DFT results

CdGaAlSiAs4 in P2221 by r2SCANh => formation energy -0.36 eV per atom
scandium nickel hydride ScNiH3 in Cmcm by r²SCAN => formation energy -0.52 eV per atom
Cr3Mn2Cu2Al3Si8 in P4/mmm by r²SCAN => formation energy -0.27 eV per atom
CuAuSiTe3 in Cc by r²SCAN => formation energy -0.06 eV per atom
scandium chromium sulfide Sc6CrS8 in I4/mmm by r2SCAN+rVV10 => formation energy -2.03 eV per atom
hafnium molybdenum nitride Hf5MoN6 in C2/m by r²SCAN => formation energy -1.64 eV per atom
Mg-Mn-Pd compound MgMnPd in P4/mmm by r²SCAN => formation energy -0.43 eV per atom
Na8Cu4Ti3SnO16 in P-1 by r2SCAN+U => formation energy -2.04 eV per atom
copper zinc sulfide CuZnS2 in R3m by r²SCAN => formation energy -0.62 eV per atom
In8SbAs7 in F-43m by r2SCAN+rVV10 => formation energy -0.33 eV per atom
Al9O3N7 in R3m by r²SCAN => formation energy -2.00 eV per atom
ruthenium aluminum silicide Ru4AlSi3 in Im-3m by r²SCAN => formation energy -0.72 eV per atom
K-Ni-Zn compound K2NiZn6 in P321 by r²SCAN => formation energy -0.07 eV per atom
cobalt beryllium boride CoBeB in Cmcm by PBEsol => formation energy -0.34 eV per atom
SrThAsP in R3m by r2SCAN+rVV10 => formation energy -1.62 eV per atom
cadmium nickel oxide Cd2NiO4 in P4122 by r2SCAN+U => formation energy -1.06 eV per atom
Si(SeO3)2 in P21/c by r²SCAN => formation energy -1.42 eV per atom
strontium tin iodide Sr3SnI2 in Immm by r2SCAN+rVV10 => formation energy -1.35 eV per atom
PrFeO4 in P2/c by r²SCAN => formation energy -2.20 eV per atom
Ti6IrNbO16 in C2 by r2SCAN+U => formation energy -2.99 eV per atom
LiCuBeSiS4 in I-4 by HSE06 => formation energy -0.97 eV per atom
monazite CeVO4 by r2SCAN+U => formation energy -3.15 eV per atom
TlBaLaSc2Se2S4 in Cmmm by r²SCAN => formation energy -2.02 eV per atom
AlSiC2 in P-4m2 by r²SCAN => formation energy 0.09 eV per atom